First-principles data

We ran GAM on a neutral Si monovacancy in a sheet of AlPSiS (48-atom simulation cell, with respect to the elemental phases) (remark: doubtful: it includes the strain energy of another functional's geometry) and found that its formation energy is 2.20 eV. We ran HSE06 hybrid DFT on the (010) La$_{6}$GeTe$_{5}$ surface (No. 12) (film thickness 6.7 Å) and found that its density of states within about 0.2 eV of the Fermi level is 0.383 states/eV per atom. When Ag incorporated on the Ca sublattice in CaPbHf$_{2}$O$_{6}$ (No. 44) (1/4 substitution) is calculated with HSE06 hybrid DFT (remark: doubtful), the net spin moment of the cell is 1 μB. When the (100) AuCu$_{5}$ surface (No. 65) (film thickness 5.5 Å) is calculated with r²SCAN+SOC, the work function is 4.69 eV. When a sheet of NbTi2Mo2S10 (Cm) (1 layer) is calculated with HSE03, the work function is 6.17 eV. We ran DFT-LDA on a neutral H interstitial in TiSn4Se10 (P-3m1) (45-atom cell, from the pure elements) (remark: doubtful: it includes the strain energy of another functional's geometry) and found that its formation energy is 0.25 eV. We ran r2SCAN meta-GGA on a neutral Ga antisite on the Al site (site 1 of 2) in Ga$_{2}$Al$_{2}$B$_{3}$P$_{7}$ (No. 8) (42-atom simulation cell, with respect to the elemental phases) and found that its formation energy is 0.38 eV. We ran r²SCAN+D3(BJ)-ATM on the (110) Sr$_{3}$CaS$_{4}$ surface (No. 123) (film thickness 5.9 Å) and found that its calculated band gap is 3.18 eV. We ran BEEF-vdW on Ta$_{4}$W$_{5}$ (No. 139) and found that its density of states within about 0.2 eV of the Fermi level is 0.612 states/eV per atom. We ran DFT (PBEsol) on a (110) film of BaPdTe (about 11 Å thick (on the ordered crystal's own axes), with Ca for the outermost Ba) and found that its mean distance to the nearest neighbour is 2.792 Å, its height between the outermost atoms is 10.19 Å and its distance from a replaced site to the nearest atom of the rest of the film is 2.984 Å. We ran HSE06 hybrid DFT on the (100) CoNbGe$_{2}$ surface (No. 129) (film thickness 5.5 Å) and found that its work function is 4.54 eV. When Mn$_{3}$Al$_{9}$Ga (No. 8) (close dopant pair) is calculated with HSE06 hybrid DFT (remark: doubtful: it includes the strain energy of another functional's geometry), the interaction energy of the pair (negative for attraction) is -0.025 eV. When the (11$\bar{2}$0) Al$_{2}$PAs surface (No. 166) (film thickness 7.2 Å) is calculated with r2SCAN meta-GGA, the ionization energy is 4.89 eV. We ran TASK on the (110) CdPo surface (No. 216) (film thickness 11.8 Å) and found that its ionization energy is 5.08 eV. We ran r²SCAN+D3(BJ)-ATM on a neutral Rh antisite on the Zn site (next to 4 Cu, 2 Rh and 6 Zn) in RhCu$_{2}$Zn$_{5}$ (No. 12) (cell size N$_{atoms}$ = 32) and found that its density of states within about 0.4 eV of the Fermi level is 0.294 states/eV per atom. We ran GW (G₀W₀@r²SCAN) on the (110) chalcopyrite GaAlAs$_{2}$ surface (film thickness 10.0 Å) and found that its calculated band gap is 1.74 eV. We ran DFT (PBEsol) on a neutral yttrium-site vacancy (V_Y) in Y2ZrInO (P4/mmm) (30-atom cell) and found that its density of states within about 0.4 eV of the Fermi level is 0.649 states/eV per atom. When the (111) surface of Mn3Pt (Pm-3m) (8.3 Å film) is calculated with r2SCAN meta-GGA, the net magnetic moment is 2.60 μB/atom. We ran DFT-LDA on a (010) slab of FeCo$_{2}$B (approx. thickness 10 Å, Pd instead of the outermost Co) and found that its net magnetic moment is 0.86 μB/atom. We ran DFT (PBEsol) on the (10-10) surface of TiNb2C (P63/mmc) (13.3 Å film) and found that its work function is 3.62 eV. We ran HSE06 hybrid DFT on the (100) CaRu$_{2}$As$_{2}$ surface (No. 139) (film thickness 6.2 Å) and found that its calculated band gap is 0.00 eV. We ran rVV10 on the (010) Sn$_{2}$BiSbSe$_{5}$ surface (No. 8) (film thickness 11.7 Å) (remark: doubtful: it includes the strain energy of another functional's geometry) and found that its surface energy is 0.33 J/m2. We ran DFT (PBEsol) on a (001) slab of Ni$_{4}$Au$_{2}$Si$_{7}$ (approx. thickness 8 Å, Pd instead of the outermost Ni) and found that its work function is 4.97 eV. We ran HSE06 hybrid DFT on a neutral Sb antisite on the Pd site (12-fold site) in Pd$_{6}$SnSb$_{2}$ (No. 189) (cell size N$_{atoms}$ = 27) and found that its density of states within about 0.4 eV of the Fermi level is 0.324 states/eV per atom.